Computed values

r²SCAN on HSE06 geometries run on β-Ga2O3 (space group C2/m), antimony atom occupying a gallium lattice site, charge +1, spin 1/2, on the Ga site with 6 O at a mean 2.00 Å, about Cs symmetry, nucleus: O with 2 Ga at 1.86 to 1.99 Å and 1 Sb at 2.05 Å, 2.05 Å from the atom with the most spin, mean of 2 alike (remark: this charge is never the stable one; in a test radical the isotropic part was over 25% off the all-electron value) finished: isotropic ¹⁷O hyperfine coupling a = -108 MHz, axial ¹⁷O hyperfine coupling b (A∥ = a + 2b) = -15.0 MHz